Calculated properties

compound & case & method & remark & Hf 4f core-electron binding energy shift (ΔCEBE) from gas-phase HfF$_{4}$ (vacuum-level reference) to the solid (amorphous In$_{3}$GaZn$_{2}$O$_{8}$ VBM reference) [eV] \\
\hline
amorphous HfO$_{2}$ film on amorphous In$_{3}$GaZn$_{2}$O$_{8}$ & mean line of the regular Hf atoms inside the amorphous HfO2 in a stack & PBEsol ΔSCF on HSE06 geometries & one small model of the interface & -10.17 \\